{"compound": "N2H4* decomposition to NH2NH* and H* on the (0001) face of ruthenium carrying 1.9 acetylacetonate groups per square nanometer", "system": "1.59 nm² cell, acac: acetylacetonate", "method": "harmonic transition-state theory on r2SCAN+rVV10//rev-vdW-DF2", "remark": "the same calculation in rev-vdW-DF2 missed its lab check on clean surfaces' barriers; the barrier may be far too high, as the path may not begin at the reactant's lowest pose; any barrier to entering the layer is left out", "log10 of the reaction probability per collision from the gas (300 °C, if the layer doesn't block it)": 0.0}
{"compound": "dissociation of adsorbed N2H4 into adsorbed NH2NH and H on Mo(110) with 1.7 preadsorbed ethylbenzene molecules per nm²", "system": "1.75 nm² cell, PhEt: ethylbenzene", "method": "harmonic transition-state theory on RPBE//rev-vdW-DF2", "remark": "the search may have missed a lower arrangement of the layer; any barrier to entering the layer is left out", "log10 of the reaction probability per collision from the gas (300 °C, if the layer doesn't block it)": -4.1}
{"compound": "HCOOH* dissociation into HCO* and OH* on Rh(111) with 3.0 preadsorbed CH2CHCH2 per nm²", "system": "slab cell with a surface area of 1.01 nm²", "method": "harmonic transition-state theory on RPBE//rev-vdW-DF2", "remark": "any barrier to entering the layer is left out", "log10 of the reaction probability per collision from the gas (300 °C, if the layer doesn't block it)": -13.7}
{"compound": "the reaction O2* → 2 O* on Ir(111) precovered with 1.9 CH2CHCH2 per nm²", "system": "1.03 nm² cell", "method": "harmonic transition-state theory on r2SCAN+rVV10//rev-vdW-DF2", "remark": "the same calculation in rev-vdW-DF2 missed its lab check on clean surfaces' barriers; any barrier to entering the layer is left out", "log10 of the reaction probability per collision from the gas (300 °C, if the layer doesn't block it)": 0.0}